Computed values

alpha-Zr2N2S, O_N center, 1 in 12 by SevenNet-l3i5 (machine-learned potential) -> substitutional energy -2.51 eV
CsRbAg6Se4 in Cm by HSE -> energy relative to the composition-weighted average of CsAg3Se2 and RbAg3Se2 in their C2/m forms 1.647 meV per atom
K2Li2SeTe in P4mm, P_Te center, 1 in 4 by GGA-PBEsol -> net magnetic moment of the simulation cell (spin only) 1 μB, maximum site-projected spin moment 0.429 μB
CaPd2Zn2(100) in I4/mmm, 6.1 Å film by HSE -> WF 3.78 eV
CsCl-type ruthenium monosilicide, Pb_Ru center, 1 in 16 by r²SCAN -> D(E) averaged from about 0.4 eV below to about 0.4 eV above E_F 0.299 states/eV per atom
TiNi5, (010) film, about 10 Å thick by BEEF-vdW -> WF 4.80 eV
Mg3Gd2Ni2 in Cmmm, (110) surface, 7.6 Å film by GGA-PBEsol -> D(E) averaged from about 0.2 eV below to about 0.2 eV above E_F 0.871 states/eV per atom, near-E_F spin polarization -1.90 %, maximum site-projected spin moment 6.999 μB
InGa3N4 in I-42m, (100) surface, 6.9 Å film by GGA-PBEsol (remark: doubtful: the cell isn't fully relaxed) -> surface energy σ 2.40 J m⁻²
VMn2Co(110) in Fm-3m, 4.0 Å film by DFT-LDA (remark: doubtful) -> WF 4.50 eV
UAu2(10-10) in P6/mmm, 4.1 Å film by GGA-PBEsol (remark: not the ground state) -> average nearest-neighbor distance ⟨d_NN⟩ 2.913 angstrom, height difference between the highest and lowest nuclei in the film 2.903 angstrom, shortest interatomic distance 2.903 angstrom
Ba2PtCuZn6(11-20) in R-3m, 9.9 Å film by r2SCAN-L -> D(E) averaged from about 0.2 eV below to about 0.2 eV above E_F 0.490 states/eV per atom
Rb2Bi2O5 in P1 by AM05 (remark: doubtful: the cells may differ in a second way, such as a distortion that only some of them made, so their differences needn't come from the stated change) -> harmonic mean of the directional hole effective masses 3.849 m0
CsLiHgSe2 in I-4m2, Mg substituting for Li, 1 in 5 by HSE (remark: doubtful: it includes the strain energy of another functional's geometry) -> substitutional energy 0.89 eV
W4IrCuAl10 in P4/mmm, neutral Cu-on-W antisite (site 2 of 3), 32-atom cell, from the pure elements by PET-OMat-S (machine-learned potential) -> E_f -0.08 eV
Fe2Pd3Au in P4/mmm by DFT-LDA (remark: doubtful: it includes the strain energy of another functional's geometry) -> formation energy per atom 0.00 eV per atom
Sc2Cu2Zn3 in C2/m, Al substituting for Zn (12-fold site), 1 in 12 by GGA-PBEsol -> D(E) averaged from about 0.4 eV below to about 0.4 eV above E_F 0.604 states/eV per atom
MgV4S8 in F-43m, P_S center (4-fold site), 1 in 32 by r²SCAN -> calculated widest gap in the density of states around E_F 0.394 eV, calculated gap between the highest occupied and lowest unoccupied levels 0.394 eV
Au4Ag4Sn in I4/mmm, Vac_Ag⁰ center, 27-atom cell, from the pure elements by r2SCAN+SOC (remark: doubtful: it includes the strain energy of another functional's geometry) -> E_f 0.66 eV
Ru3P2 in P-3m1 by HSEsol -> D(E) averaged from about 0.4 eV below to about 0.4 eV above E_F 0.357 states/eV per atom
Mg14ZrAl in Amm2, Cd_Mg center (site 7 of 7), 7.14% Cd by MS-B86bl -> D(E) averaged from about 0.4 eV below to about 0.4 eV above E_F 0.447 states/eV per atom
Rb3CrH6 in Fm-3m, Vac_Cr⁰ center, 40-atom cell by optB86b-vdW+SOC -> net magnetic moment of the simulation cell (spin only) 8.001 μB, maximum site-projected spin moment 2.741 μB, maximum absolute site-resolved orbital moment m_orb 0.014 μB
La2Ir3PtSn4 in P-4m2, Vac_La⁰ center, 30-atom cell by r²SCAN -> D(E) averaged from about 0.4 eV below to about 0.4 eV above E_F 0.633 states/eV per atom
SrSeO3 (strontium selenite) in P2_1/m, (100) face, 16.9 Å film by DFT-LDA -> valence band maximum below the vacuum level 5.43 eV
LiZr3 in I4/mmm by r²SCAN -> D(E) averaged from about 0.4 eV below to about 0.4 eV above E_F 1.037 states/eV per atom